Q: What does PBEsol give for the point defect $\mathrm{F_{i}}$ in dinickel silicide in Pnma (remark: not checked against measurements)?
A: The formation energy relative to that of F's most stable site (extreme Ni-rich limit, where a native defect costs no energy) is 1.50 eV, the formation energy relative to that of F's most stable site (extreme Si-rich limit, where a native defect costs no energy) is 1.89 eV and the formation energy relative to that of F's most stable site (chemical potentials midway between their two extremes) is 1.35 eV.